DFT results

* 4H-carborundum, point defect Ti(C), 4H polytype, C(h) site, +1 charge state, 1 unpaired electron, off-site Ti akin to an interstitial adjacent to a vacancy: DFT (r2SCAN) interatomic distance between Ti and the closest of the silicon atoms neighboring it or its unrelaxed position 2.19 angstrom, stretching constant k(Ti–Si) for the nearest Si among atoms neighboring Ti or its starting site 17.0 eV/Å², length of each of the 2 shortest Ti–C contacts, counting neighbors of Ti and of its unrelaxed position 2.19 angstrom, Ti–C bond-stretching force constant k (2 closest C among the neighbours of Ti and of its original site) 7.3 eV/Å², Ti–Si distance for the 2nd to 3rd nearest Si atoms among the neighbors of Ti and of its initial site 2.30 angstrom, spring constant for stretching between titanium and each of the 2nd through 3rd closest silicon atoms adjacent to it or to its initial position 12.5 eV/Å²